Computed values

formula; symmetry; theory; r2SCAN-BTE κ_l ∥ a at room temperature [W/mK]; lattice thermal conductivity along the b axis at room temperature (BTE, r2SCAN) [W/mK]; lattice thermal conductivity κ_L in the c direction at room temperature from the phonon BTE with the r2SCAN functional [W/mK]; Λ at κ_cum/κ_L = 0.5 (r2SCAN phonon BTE, 300 K) [nm]; isotropic average of the lattice thermal conductivity tensor at room temperature without isotopic disorder (phonon Boltzmann equation, r2SCAN meta-GGA) [W/mK]; 4-phonon to total scattering rate ratio for heat-carrying modes (phonon BTE, r2SCAN, 300 K) [%]
Al₂CaN₄Si; I-42m, No. 121; r²SCAN; 43.43; 43.43; 31.19; 100.2; 40.03; 6.8
tetragonal silicon disulfide; I-42d, No. 122; r²SCAN; 13.50; 13.50; 16.54; 45.6; 14.79; 9.9